| Formula | Symmetry | System | Functional | Remark | Result |
|---|---|---|---|---|---|
| In4BAs4Sb | R3m | at 3 GPa | HSE06 | doubtful | density of states within about 0.2 eV of the Fermi level 0.064 states/eV per atom |
| LaBr2 (lanthanum(II) bromide) | No. 160 | - | vdW-DF-cx | doubtful: the average over energy may be far from the value at the Fermi level itself, and can even change the other way | density of states within about 0.2 eV of the Fermi level 1.418 states/eV per atom |
| CoRu7 | No. 225 | - | r²SCAN | - | density of states within about 0.2 eV of the Fermi level 0.951 states/eV per atom |
| Pr2Cu2GeSn | No. 187 | - | GGA-PBEsol | - | density of states within about 0.2 eV of the Fermi level 2.561 states/eV per atom; spin polarisation near the Fermi level 92.57 %; largest spin moment on one atom 2.036 μB |
| ordered Mo0.5W0.5Al2 | No. 65 | - | LDA | - | density of states within about 0.2 eV of the Fermi level 0.864 states/eV per atom |
| ScTiAl6 | No. 123 | - | r²SCAN | - | density of states within about 0.2 eV of the Fermi level 0.342 states/eV per atom |
| Pt4Cu3 | No. 146 | - | HSE06 | - | density of states within about 0.2 eV of the Fermi level 0.532 states/eV per atom; shear modulus (Hill average) 61.54 GPa; Young's modulus (Hill average) 167.9 GPa; elastic constant C11 306.5 GPa; elastic constant C12 162.4 GPa; elastic constant C13 151.1 GPa |
| CoFeSb | No. 129 | - | r2SCAN+rVV10 | - | density of states within about 0.2 eV of the Fermi level 0.338 states/eV per atom; spin polarisation near the Fermi level -7.54 %; largest spin moment on one atom 2.922 μB |
| ordered Hf0.75Zr0.25N | No. 47 | - | r2SCAN-L | - | density of states within about 0.2 eV of the Fermi level 0.311 states/eV per atom |
| Hf3Si2 | No. 127 | -1% isotropic strain within the (110) plane | OFR2 | - | density of states within about 0.2 eV of the Fermi level 0.688 states/eV per atom; energy relative to the unstrained cell 3.502 meV/atom; mean in-plane stress, positive in tension -2.938 GPa |
| orthorhombic OsB2 | Pmmn | -1% biaxial strain in the (001) plane | r²SCAN | - | density of states within about 0.2 eV of the Fermi level 0.180 states/eV per atom; Drude plasma energy (mean over directions) 4.781 eV; resistivity times mean free path, ρλ (mean over directions) 14.88 10⁻¹⁶ Ω m²; energy relative to the unstrained cell 4.043 meV/atom; mean in-plane stress, positive in tension -7.289 GPa |
| antiperovskite Mn3PtN | No. 221 | lattice parameters set to Mn3CuN values | r2SCAN+rVV10 | - | density of states within about 0.2 eV of the Fermi level 0.410 states/eV per atom; spin polarisation near the Fermi level -18.30 %; largest spin moment on one atom 3.305 μB |
| Hf4AlB2Te | No. 187 | lattice parameters set to Hf4AlC2Te values | LDA | - | density of states within about 0.2 eV of the Fermi level 0.554 states/eV per atom |
| BaLaPd2P2 | No. 164 | external pressure of 3 GPa | MS0 | - | density of states within about 0.2 eV of the Fermi level 0.243 states/eV per atom |
| VWCN | R-3m | - | GGA-PBEsol | - | density of states within about 0.2 eV of the Fermi level 0.593 states/eV per atom; shear modulus (Hill average) 104.3 GPa; Young's modulus (Hill average) 281.9 GPa; elastic constant C11 486.5 GPa; elastic constant C12 191.4 GPa; elastic constant C13 243.8 GPa |
| TaW3Mo3Al | No. 146 | - | LDA | - | density of states within about 0.2 eV of the Fermi level 0.775 states/eV per atom |